Relaxed structures from a DFT study of interstitial Be at the threading edge (a-type) dislocation in GaN (P63mc)

They can include metastable forms and reference structures, such as a clean host or a free molecule. Learned potentials proposed many of the starting structures, and made any amorphous part.

The defect in the dipole's cell (BeGa340N340, charge +1, net moment 1 μB), relaxed in r2SCAN:
681
Lattice="27.1075 0 -0.0001 1.6682 27.6389 -0.0003 0 0 10.3674" pbc="T T T"
Ga 19.438 0.169 0.003
Ga 22.795 0.177 0.002
Ga 16.042 0.338 0.003
Ga 26.214 0.364 0.003
Ga 12.645 0.548 0.001
Ga 2.517 0.554 0.002
Ga 5.909 0.71 0.001
Ga 9.264 0.711 0.001
Ga 21.124 2.889 -0.001
Ga 7.595 3.476 0
Ga 22.707 11.162 -0.001
Ga 24.219 13.975 -0.001
Ga 27.015 19.87 -0.001
Ga 15.384 19.977 -0.001
Ga 2.965 20.052 0
Ga 12.311 20.11 -0.001
Ga 6.073 20.153 -0.001
Ga 22.791 25.001 0.013
Ga 19.283 25.192 0.006
Ga 26.292 25.265 0.008
Ga 15.882 25.427 0
Ga 2.588 25.461 0.003
Ga 5.936 25.601 0
Ga 9.242 25.647 0
Ga 12.544 25.585 0
N 21.158 8.387 1.947
N 24.29 8.413 1.947
N 18.035 8.451 1.946
N 27.401 8.531 1.944
N 14.946 8.595 1.943
N 3.333 8.747 1.936
N 11.932 8.809 1.932
N 6.159 9.155 1.888
N 9.116 9.197 1.882
N 19.645 11.208 1.94
N 22.704 11.176 1.94
N 25.755 11.265 1.939
N 16.616 11.35 1.939
N 1.653 11.468 1.936
N 13.624 11.554 1.935
N 4.585 11.781 1.921
N 10.691 11.831 1.918
N 7.633 11.927 1.913
N 21.186 13.958 1.932
N 24.209 13.993 1.932
N 18.185 14.101 1.935
N 27.201 14.192 1.935
N 15.204 14.313 1.937
N 3.057 14.467 1.932
N 12.227 14.531 1.931
N 6.098 14.63 1.929
N 9.18 14.65 1.928
N 22.693 16.704 1.92
N 19.734 16.826 1.927
N 25.665 16.892 1.93
N 16.771 17.071 1.938
N 1.52 17.179 1.938
N 13.774 17.264 1.938
N 4.559 17.35 1.937
N 7.641 17.418 1.937
N 10.726 17.388 1.937
N 24.113 19.546 1.91
N 21.293 19.552 1.917
N 18.4 19.812 1.938
N 27.023 19.887 1.942
N 15.387 19.995 1.942
N 2.967 20.062 1.942
N 12.314 20.12 1.943
N 6.073 20.157 1.943
N 9.199 20.177 1.944
N 25.06 22.508 1.94
N 17.25 22.65 1.948
N 28.282 22.708 1.947
N 19.44 0.138 1.973
N 22.787 0.141 1.972
N 16.047 0.305 1.967
N 26.21 0.325 1.966
N 2.514 0.519 1.964
N 12.648 0.515 1.965
N 5.908 0.688 1.969
N 9.264 0.69 1.969
N 17.816 2.92 1.963
N 21.123 2.867 1.963
N 24.44 2.912 1.963
N 0.714 3.064 1.963
N 14.457 3.075 1.963
N 4.133 3.263 1.967
N 11.05 3.284 1.967
N 7.594 3.465 1.98
N 19.515 5.628 1.956
N 22.763 5.617 1.956
N 16.255 5.718 1.957
N 26.035 5.686 1.958
N 2.257 5.845 1.961
N 12.942 5.887 1.96
N 5.678 6.117 1.972
N 9.528 6.164 1.97
N 20.496 22.396 1.952
N 4.392 22.841 1.951
N 14.042 22.804 1.952
N 7.614 22.909 1.952
N 10.831 22.896 1.952
N 22.775 24.957 1.991
N 19.293 25.165 1.974
N 26.29 25.229 1.973
N 2.588 25.431 1.962
N 15.884 25.399 1.963
N 5.934 25.579 1.961
N 9.242 25.629 1.961
N 12.545 25.565 1.961
Be 21.204 21.056 2.112
Ga 19.46 2.005 2.593
Ga 22.785 2.008 2.592
Ga 16.101 2.153 2.592
Ga 26.165 2.164 2.594
Ga 2.464 2.354 2.596
Ga 12.709 2.357 2.594
Ga 5.894 2.543 2.598
Ga 9.292 2.549 2.597
Ga 21.135 4.717 2.591
Ga 17.864 4.77 2.59
Ga 24.412 4.759 2.591
Ga 0.63 4.898 2.592
Ga 14.556 4.915 2.589
Ga 4.023 5.094 2.597
Ga 11.171 5.122 2.594
Ga 7.585 5.326 2.634
Ga 19.576 7.471 2.591
Ga 22.732 7.459 2.592
Ga 25.886 7.525 2.592
Ga 16.439 7.559 2.591
Ga 1.901 7.666 2.593
Ga 13.344 7.709 2.59
Ga 4.931 7.878 2.593
Ga 10.341 7.919 2.589
Ga 21.166 10.22 2.592
Ga 24.256 10.246 2.592
Ga 18.088 10.288 2.591
Ga 15.051 10.436 2.589
Ga 27.322 10.367 2.591
Ga 3.226 10.583 2.587
Ga 12.058 10.646 2.584
Ga 6.144 10.947 2.585
Ga 9.142 10.979 2.583
Ga 19.647 13.03 2.59
Ga 22.707 12.995 2.59
Ga 25.761 13.088 2.589
Ga 16.63 13.185 2.587
Ga 1.658 13.302 2.587
Ga 13.645 13.394 2.585
Ga 4.621 13.591 2.587
Ga 10.674 13.637 2.586
Ga 7.644 13.722 2.586
Ga 21.182 15.758 2.591
Ga 24.232 15.796 2.587
Ga 18.177 15.923 2.583
Ga 27.231 16.014 2.59
Ga 15.208 16.151 2.587
Ga 3.089 16.29 2.589
Ga 6.117 16.444 2.589
Ga 12.215 16.354 2.588
Ga 9.176 16.464 2.588
Ga 22.703 18.472 2.583
Ga 19.748 18.622 2.574
Ga 25.68 18.688 2.596
Ga 16.821 18.905 2.59
Ga 1.503 19.008 2.592
Ga 13.809 19.095 2.589
Ga 4.548 19.175 2.59
Ga 7.641 19.242 2.589
Ga 10.74 19.213 2.589
Ga 18.721 21.618 2.591
Ga 26.793 21.705 2.597
Ga 15.585 21.819 2.585
Ga 2.83 21.886 2.59
Ga 12.406 21.95 2.588
Ga 6.023 21.986 2.588
Ga 9.218 22.007 2.588
Ga 20.952 24.207 2.59
Ga 24.636 24.299 2.609
Ga 17.508 24.469 2.59
Ga 28.06 24.525 2.593
Ga 14.166 24.636 2.589
Ga 4.301 24.671 2.59
Ga 7.599 24.744 2.59
Ga 10.875 24.732 2.589
Ga 22.778 26.872 2.595
Ga 19.369 27.022 2.587
Ga 26.215 27.066 2.596
Ga 15.963 27.236 2.592
Ga 2.523 27.262 2.594
Ga 5.912 27.42 2.593
Ga 12.587 27.409 2.592
Ga 9.253 27.475 2.592
Ga 7.65 8.443 2.713
Ga 23.991 21.213 2.741
N 21.137 4.729 4.549
N 17.867 4.783 4.549
N 24.412 4.776 4.549
N 0.624 4.921 4.55
N 14.563 4.934 4.549
N 19.579 7.47 4.539
N 22.731 7.459 4.539
N 25.88 7.525 4.537
N 16.449 7.553 4.536
N 1.885 7.659 4.531
N 13.367 7.696 4.529
N 4.901 7.854 4.521
N 10.381 7.891 4.517
N 7.656 8.15 4.507
N 21.166 10.213 4.534
N 24.26 10.237 4.533
N 18.084 10.274 4.533
N 15.046 10.416 4.53
N 27.33 10.352 4.531
N 3.237 10.565 4.526
N 12.052 10.626 4.523
N 6.162 10.902 4.502
N 9.13 10.939 4.498
N 19.638 13.015 4.528
N 22.712 12.984 4.528
N 25.777 13.072 4.527
N 16.615 13.163 4.528
N 1.675 13.284 4.527
N 13.631 13.372 4.527
N 4.639 13.567 4.519
N 10.661 13.615 4.517
N 7.646 13.701 4.513
N 21.176 15.74 4.521
N 24.251 15.776 4.517
N 18.159 15.899 4.52
N 27.239 16.005 4.527
N 15.198 16.132 4.53
N 3.101 16.273 4.528
N 12.205 16.336 4.527
N 6.123 16.431 4.525
N 9.173 16.45 4.525
N 22.703 18.435 4.489
N 19.75 18.602 4.495
N 25.635 18.703 4.524
N 16.84 18.892 4.531
N 1.487 18.997 4.534
N 13.815 19.082 4.534
N 4.543 19.167 4.534
N 7.64 19.236 4.534
N 10.741 19.205 4.534
N 23.576 21.31 4.528
N 18.849 21.601 4.539
N 15.625 21.813 4.545
N 2.8 21.888 4.547
N 12.42 21.949 4.545
N 6.014 21.99 4.544
N 9.22 22.01 4.544
N 19.46 2.025 4.558
N 22.788 2.028 4.558
N 16.101 2.181 4.554
N 26.164 2.193 4.555
N 2.463 2.386 4.558
N 12.71 2.384 4.558
N 5.895 2.565 4.567
N 9.292 2.568 4.567
N 4.019 5.122 4.559
N 11.177 5.145 4.557
N 7.591 5.335 4.591
N 26.691 21.703 4.553
N 20.964 24.226 4.554
N 24.614 24.317 4.574
N 17.525 24.474 4.559
N 28.044 24.537 4.557
N 14.176 24.647 4.553
N 4.293 24.687 4.553
N 10.879 24.743 4.551
N 7.599 24.757 4.551
N 22.778 26.891 4.57
N 19.369 27.06 4.555
N 26.212 27.094 4.561
N 2.52 27.29 4.557
N 15.967 27.259 4.557
N 5.912 27.443 4.558
N 12.588 27.429 4.558
N 9.254 27.493 4.558
Ga 19.438 0.178 5.188
Ga 22.797 0.182 5.187
Ga 16.036 0.351 5.188
Ga 26.214 0.364 5.187
Ga 12.643 0.548 5.186
Ga 2.517 0.553 5.186
Ga 5.909 0.71 5.185
Ga 9.264 0.711 5.184
Ga 17.813 2.948 5.182
Ga 21.125 2.892 5.183
Ga 24.446 2.941 5.182
Ga 0.716 3.098 5.183
Ga 14.453 3.109 5.181
Ga 4.135 3.298 5.183
Ga 11.048 3.318 5.181
Ga 7.595 3.476 5.184
Ga 19.517 5.638 5.179
Ga 22.763 5.628 5.18
Ga 16.258 5.728 5.176
Ga 26.033 5.7 5.178
Ga 2.253 5.86 5.174
Ga 12.947 5.899 5.17
Ga 5.681 6.143 5.17
Ga 9.522 6.197 5.166
Ga 18.035 8.441 5.181
Ga 21.158 8.381 5.182
Ga 24.29 8.406 5.182
Ga 27.4 8.519 5.181
Ga 14.951 8.578 5.179
Ga 3.328 8.728 5.18
Ga 11.941 8.786 5.176
Ga 6.196 9.099 5.159
Ga 9.091 9.141 5.154
Ga 19.639 11.188 5.183
Ga 22.707 11.159 5.184
Ga 25.766 11.245 5.183
Ga 16.605 11.326 5.18
Ga 1.667 11.447 5.179
Ga 13.614 11.529 5.177
Ga 4.61 11.752 5.173
Ga 10.673 11.801 5.172
Ga 7.637 11.902 5.17
Ga 21.181 13.927 5.186
Ga 24.225 13.963 5.186
Ga 18.166 14.067 5.183
Ga 27.221 14.171 5.181
Ga 15.186 14.285 5.179
Ga 3.081 14.442 5.179
Ga 12.209 14.507 5.178
Ga 6.109 14.612 5.177
Ga 9.175 14.632 5.177
Ga 22.712 16.642 5.191
Ga 19.705 16.763 5.191
Ga 25.677 16.881 5.185
Ga 16.753 17.043 5.183
Ga 1.538 17.157 5.183
Ga 13.759 17.242 5.182
Ga 4.57 17.335 5.182
Ga 7.643 17.406 5.18
Ga 10.719 17.373 5.181
Ga 24.063 19.576 5.183
Ga 18.411 19.777 5.199
Ga 27.007 19.87 5.186
Ga 15.391 19.975 5.188
Ga 2.961 20.051 5.185
Ga 12.314 20.11 5.184
Ga 6.072 20.153 5.183
Ga 9.199 20.172 5.183
Ga 24.942 22.491 5.189
Ga 17.267 22.65 5.203
Ga 28.244 22.708 5.184
Ga 4.383 22.849 5.184
Ga 14.053 22.808 5.186
Ga 7.613 22.916 5.183
Ga 10.834 22.902 5.183
Ga 22.793 25.021 5.205
Ga 19.261 25.247 5.205
Ga 26.291 25.264 5.193
Ga 15.879 25.427 5.189
Ga 2.587 25.459 5.187
Ga 5.935 25.6 5.184
Ga 9.242 25.646 5.184
Ga 12.544 25.584 5.184
Ga 20.363 22.566 5.321
Ga 21.273 19.241 5.355
N 2.512 0.517 7.148
N 12.648 0.515 7.149
N 17.815 2.924 7.147
N 21.124 2.87 7.147
N 24.441 2.912 7.147
N 0.713 3.063 7.146
N 14.454 3.08 7.146
N 19.516 5.629 7.14
N 22.763 5.617 7.14
N 16.255 5.719 7.141
N 26.035 5.686 7.141
N 2.257 5.845 7.145
N 12.941 5.888 7.144
N 21.158 8.387 7.131
N 24.29 8.413 7.13
N 18.035 8.451 7.13
N 27.402 8.531 7.128
N 14.946 8.595 7.127
N 3.333 8.747 7.119
N 11.931 8.809 7.115
N 6.159 9.155 7.071
N 9.116 9.197 7.065
N 19.645 11.207 7.124
N 22.704 11.175 7.123
N 16.614 11.348 7.123
N 25.756 11.263 7.123
N 1.653 11.469 7.12
N 13.623 11.553 7.119
N 4.585 11.781 7.104
N 10.69 11.831 7.101
N 7.633 11.927 7.097
N 21.185 13.955 7.117
N 24.212 13.988 7.117
N 18.181 14.097 7.12
N 27.2 14.194 7.119
N 15.202 14.312 7.121
N 3.058 14.467 7.116
N 12.226 14.531 7.115
N 6.097 14.631 7.112
N 9.18 14.65 7.112
N 22.704 16.686 7.108
N 19.719 16.817 7.116
N 25.663 16.897 7.116
N 16.766 17.069 7.122
N 1.52 17.18 7.122
N 13.771 17.264 7.122
N 4.558 17.351 7.121
N 7.64 17.418 7.12
N 10.725 17.388 7.121
N 21.284 19.531 7.14
N 24.096 19.555 7.095
N 18.392 19.807 7.119
N 27.015 19.885 7.124
N 15.384 19.992 7.126
N 2.962 20.061 7.126
N 12.312 20.119 7.127
N 6.07 20.157 7.127
N 9.198 20.177 7.127
N 20.47 22.456 7.141
N 24.984 22.486 7.138
N 17.274 22.629 7.143
N 28.253 22.699 7.136
N 4.383 22.838 7.136
N 14.049 22.8 7.137
N 7.612 22.908 7.136
N 10.832 22.895 7.136
N 2.583 25.427 7.146
N 15.885 25.397 7.148
N 5.933 25.577 7.145
N 9.242 25.628 7.145
N 12.546 25.564 7.145
N 19.439 0.147 7.157
N 22.787 0.145 7.157
N 16.041 0.318 7.152
N 26.208 0.323 7.15
N 5.907 0.687 7.153
N 9.264 0.689 7.153
N 4.133 3.262 7.15
N 11.049 3.284 7.15
N 7.594 3.465 7.164
N 5.678 6.116 7.156
N 9.527 6.164 7.154
N 22.775 24.972 7.177
N 19.277 25.207 7.164
N 26.283 25.221 7.156
Ga 18.85 21.604 7.75
Ga 19.461 2.009 7.777
Ga 22.785 2.008 7.777
Ga 16.098 2.159 7.777
Ga 26.164 2.162 7.778
Ga 2.463 2.353 7.78
Ga 12.708 2.357 7.778
Ga 5.893 2.542 7.782
Ga 9.292 2.548 7.781
Ga 21.136 4.718 7.775
Ga 17.864 4.772 7.774
Ga 24.413 4.759 7.775
Ga 0.629 4.897 7.776
Ga 14.555 4.918 7.773
Ga 4.023 5.094 7.781
Ga 11.17 5.122 7.778
Ga 7.585 5.326 7.817
Ga 19.576 7.472 7.775
Ga 22.732 7.459 7.776
Ga 25.887 7.525 7.776
Ga 16.438 7.559 7.775
Ga 1.902 7.666 7.777
Ga 13.344 7.71 7.774
Ga 4.931 7.878 7.777
Ga 10.341 7.919 7.773
Ga 21.166 10.221 7.776
Ga 24.257 10.246 7.776
Ga 18.087 10.287 7.775
Ga 15.049 10.436 7.773
Ga 27.323 10.366 7.775
Ga 3.226 10.583 7.771
Ga 12.057 10.646 7.768
Ga 6.144 10.946 7.769
Ga 9.141 10.979 7.766
Ga 19.645 13.03 7.774
Ga 22.707 12.995 7.775
Ga 25.763 13.087 7.774
Ga 16.627 13.183 7.772
Ga 1.658 13.303 7.771
Ga 13.643 13.393 7.769
Ga 4.62 13.591 7.771
Ga 10.673 13.637 7.77
Ga 7.643 13.722 7.77
Ga 21.178 15.761 7.772
Ga 24.236 15.793 7.778
Ga 18.173 15.922 7.774
Ga 27.228 16.018 7.772
Ga 15.205 16.151 7.771
Ga 3.088 16.29 7.773
Ga 6.116 16.445 7.772
Ga 12.214 16.354 7.772
Ga 9.175 16.464 7.772
Ga 22.68 18.475 7.779
Ga 19.765 18.648 7.775
Ga 25.658 18.702 7.776
Ga 16.826 18.908 7.771
Ga 1.494 19.01 7.775
Ga 13.809 19.095 7.773
Ga 4.544 19.176 7.774
Ga 7.639 19.243 7.773
Ga 10.739 19.214 7.772
Ga 26.737 21.696 7.775
Ga 15.608 21.816 7.768
Ga 2.814 21.884 7.771
Ga 12.411 21.949 7.77
Ga 6.018 21.986 7.771
Ga 9.217 22.007 7.771
Ga 20.944 24.183 7.784
Ga 24.62 24.295 7.79
Ga 17.518 24.456 7.769
Ga 28.053 24.518 7.777
Ga 14.169 24.633 7.772
Ga 4.298 24.669 7.774
Ga 7.599 24.743 7.773
Ga 10.876 24.731 7.773
Ga 22.774 26.874 7.779
Ga 19.364 27.037 7.782
Ga 26.211 27.062 7.778
Ga 15.964 27.234 7.776
Ga 2.521 27.258 7.778
Ga 5.911 27.418 7.776
Ga 12.587 27.408 7.775
Ga 9.253 27.474 7.776
Ga 7.649 8.443 7.897
Ga 23.787 21.225 7.894
N 19.46 2.019 9.743
N 22.787 2.025 9.742
N 16.104 2.173 9.74
N 26.164 2.193 9.738
N 2.463 2.386 9.741
N 12.711 2.384 9.742
N 21.136 4.727 9.733
N 17.868 4.781 9.733
N 24.411 4.775 9.733
N 0.624 4.921 9.733
N 14.564 4.932 9.733
N 4.018 5.122 9.742
N 11.178 5.144 9.741
N 19.579 7.47 9.723
N 22.731 7.459 9.723
N 25.879 7.525 9.721
N 16.449 7.553 9.72
N 1.884 7.66 9.715
N 13.368 7.695 9.713
N 4.9 7.854 9.705
N 10.381 7.89 9.7
N 7.656 8.15 9.691
N 21.166 10.214 9.718
N 24.259 10.239 9.717
N 18.085 10.275 9.717
N 15.047 10.417 9.714
N 27.328 10.354 9.715
N 3.237 10.565 9.709
N 12.053 10.626 9.707
N 6.162 10.902 9.686
N 9.13 10.938 9.682
N 19.64 13.018 9.712
N 22.71 12.987 9.712
N 25.772 13.078 9.712
N 16.619 13.166 9.713
N 1.675 13.284 9.711
N 13.631 13.371 9.711
N 4.638 13.567 9.703
N 10.661 13.614 9.701
N 7.646 13.701 9.697
N 21.176 15.748 9.703
N 24.235 15.793 9.709
N 18.171 15.91 9.712
N 27.239 16.003 9.71
N 15.198 16.129 9.714
N 3.101 16.272 9.711
N 12.205 16.336 9.711
N 6.123 16.43 9.709
N 9.173 16.45 9.709
N 22.683 18.476 9.697
N 19.755 18.624 9.706
N 25.647 18.698 9.706
N 16.825 18.886 9.715
N 1.492 18.996 9.718
N 13.809 19.08 9.719
N 4.545 19.166 9.718
N 7.64 19.235 9.717
N 10.739 19.204 9.718
N 23.604 21.313 9.736
N 18.785 21.6 9.72
N 26.707 21.701 9.731
N 15.609 21.814 9.73
N 2.806 21.887 9.728
N 12.415 21.949 9.728
N 6.016 21.99 9.727
N 9.218 22.01 9.727
N 17.522 24.476 9.741
N 28.045 24.539 9.741
N 14.175 24.648 9.737
N 4.294 24.687 9.736
N 10.878 24.744 9.735
N 7.599 24.758 9.735
N 26.212 27.095 9.743
N 2.52 27.291 9.74
N 15.967 27.259 9.741
N 5.912 27.444 9.741
N 12.588 27.43 9.741
N 9.254 27.494 9.741
N 5.895 2.565 9.751
N 9.292 2.568 9.751
N 7.591 5.335 9.775
N 20.971 24.166 9.766
N 24.619 24.316 9.758
N 22.776 26.879 9.756
N 19.376 27.034 9.751
Ga 9.522 6.196 10.35
Ga 6.196 9.099 10.343
Ga 9.091 9.141 10.338
Ga 21.28 19.583 10.3
Ga 20.513 22.34 10.307
Ga 17.814 2.945 10.366
Ga 24.445 2.94 10.366
Ga 0.715 3.098 10.366
Ga 14.456 3.105 10.365
Ga 4.135 3.298 10.366
Ga 11.049 3.318 10.364
Ga 19.517 5.637 10.363
Ga 22.763 5.627 10.363
Ga 16.259 5.728 10.36
Ga 26.033 5.7 10.361
Ga 2.252 5.861 10.357
Ga 12.948 5.897 10.354
Ga 5.681 6.143 10.353
Ga 18.036 8.441 10.364
Ga 21.158 8.382 10.365
Ga 24.289 8.407 10.365
Ga 27.399 8.52 10.365
Ga 14.951 8.578 10.363
Ga 3.328 8.728 10.364
Ga 11.942 8.786 10.36
Ga 19.64 11.191 10.366
Ga 25.764 11.249 10.366
Ga 16.606 11.328 10.364
Ga 1.667 11.447 10.363
Ga 13.615 11.528 10.36
Ga 4.61 11.752 10.357
Ga 10.673 11.801 10.355
Ga 7.637 11.902 10.354
Ga 21.181 13.938 10.366
Ga 18.171 14.077 10.364
Ga 27.22 14.171 10.364
Ga 15.186 14.285 10.362
Ga 3.081 14.442 10.363
Ga 12.21 14.506 10.362
Ga 6.109 14.612 10.361
Ga 9.175 14.632 10.36
Ga 22.69 16.688 10.366
Ga 19.726 16.804 10.361
Ga 25.676 16.879 10.364
Ga 16.754 17.041 10.364
Ga 1.538 17.156 10.365
Ga 13.76 17.241 10.365
Ga 4.57 17.334 10.365
Ga 7.643 17.406 10.364
Ga 10.719 17.372 10.364
Ga 24.085 19.574 10.354
Ga 18.392 19.782 10.361
Ga 9.198 20.172 10.366
Ga 24.973 22.487 10.353
Ga 17.265 22.651 10.355
Ga 28.253 22.709 10.36
Ga 4.385 22.85 10.366
Ga 14.047 22.809 10.364
Ga 7.613 22.917 10.366
Ga 10.831 22.902 10.366
